First-principles data

compound, space group, case, method, theoretical band gap [eV], expt.
Al2GaInP4, #38, -, PBEsol+D3(BJ), 1.30, -
AgOSeY, #129, -, rMS-RPBEl, 1.33, -
Al2Li3MgZn6, #160, -, HSE, 0.00, -
Ga2O3, #160, -, optB88-vdW, 1.55, Ga2O3 (C2/m): band gap 4.9 eV (direct)
CsLiGeF6, P312, +1.5% biaxial strain in the (0001) plane, HSE, 8.45, -
Ta3Ir6CuAu2, Immm, -, r²SCAN, 0.00, -
GaO4Rb2Sc, #10, -, HSE, 4.68, -
As2In3LiTe2, #115, -, HSE, 1.14, -